First-principles data

## amorphous InGaZnO4, Zn atom (neighbours O at 1.92, 1.92, 2.09 and 2.32 Å; nearest metal Zn at 2.83 Å; 2.21 Å from the defect) at an O vacancy (charge +1; the missing O was bonded to 1 In, 1 Ga and 2 Zn; nearest metals Ga at 1.9 Å, Zn at 2.2 Å, Zn at 2.3 Å, In at 2.4 Å and Zn at 3.3 Å)
HSE06 on r2SCAN geometries results
remark: a learned potential made the glass; it may ionize in a larger cell; this form is never the stable one in HSE06
s-orbital spin population in the atom's PAW sphere: 0.008 electrons
p component of the local spin magnetization in the PAW sphere: 0.013 electrons
local d spin magnetization in the PAW sphere: 0.012 electrons

## rutile GeO$_2$, Si–vacancy pair moving on the Ge sublattice, path: the lowest for long-range travel along one line, charge -4
DFT (r2SCAN) results
remark: not checked against measurements
diffusion barrier: 2.79 eV

## Al$_2$O$_3$/SiO$_2$/Si(001), Al atom (bonded to 5 O at 1.77 to 2.05 Å; 3.2 Å into the amorphous Al2O3 from the SiO2/Al2O3 interface nearest the channel's lower face) in a stack
HSE06 ΔSCF results
remark: atoms' shifts narrowly missed their lab check; one small model of the interface; the frozen core made Al's shifts 12% off in test molecules
Al 2p core-level shift with respect to the mean binding energy in the a-Al$_2$O$_3$ interior: 0.44 eV

## wurtzite GaN [P63mc], vacancy of Ga next to a vacancy of N, charge +2, spin 1, about Cs symmetry, nucleus: Ga with 4 N at 1.89 to 1.98 Å, 3.29 Å from the atom with the most spin, mean of 2 alike
PBEsol on HSE06 geometries results
remark: the isotropic part lacks core polarization
Fermi contact term for ⁶⁹Ga: -18.4 MHz
⁶⁹Ga anisotropic hyperfine parameter b (A∥ = a + 2b): 0.71 MHz